Calculated properties

Calculations on AsBiCaSrZn (#62) with HSE06 yield a magnetic moment per atom of 0.00 Bohr magnetons per atom.

With r2SCAN+rVV10, we obtain for CdIn2PdPt2 (#65) a magnetic moment per atom of 0.00 Bohr magnetons per atom.

Calculations on 3R-S2W (#160) with r2SCAN+rVV10 yield a magnetic moment per atom of 0.00 Bohr magnetons per atom.

Calculations on Hf2S (P63/mmc) with r2SCAN+rVV10 yield a magnetic moment per atom of 0.00 Bohr magnetons per atom.

Calculations on Rb2TlPb3F9 (P3c1) with r2SCAN yield a magnetic moment per atom of 0.00 Bohr magnetons per atom.

Calculations on Y2Pt2O7 (Fd-3m) with r2SCAN yield a magnetic moment per atom of 0.00 Bohr magnetons per atom.

Calculations on L11 CuPt with r2SCAN+rVV10 yield a magnetic moment per atom of 0.00 Bohr magnetons per atom.

Calculations on CaIn2 (P63/mmc) with r2SCAN+rVV10 yield a magnetic moment per atom of 0.00 Bohr magnetons per atom.

With r2SCAN, we obtain for GaIn3N4 (#8) a magnetic moment per atom of 0.00 Bohr magnetons per atom.

Calculations on B2BeMgO5 (#14) with r2SCAN yield a magnetic moment per atom of 0.00 Bohr magnetons per atom.

With r2SCAN+D4, we obtain for ClSSb (#33) a magnetic moment per atom of 0.00 Bohr magnetons per atom.

Calculations on La5CuBi3 (P63/mcm) with r2SCAN+rVV10 yield a magnetic moment per atom of 0.28 Bohr magnetons per atom.

Calculations on CaLiSb (#186) with r2SCAN yield a magnetic moment per atom of 0.00 Bohr magnetons per atom.

Calculations on KBiF4 (R-3m) with PBEsol yield a magnetic moment per atom of 0.00 Bohr magnetons per atom.

Calculations on AgInSe (P4/nmm) with r2SCAN+rVV10 yield a magnetic moment per atom of 0.00 Bohr magnetons per atom.

Calculations on Ga2Se6Zn3 (#146) with r2SCAN yield a magnetic moment per atom of 0.00 Bohr magnetons per atom.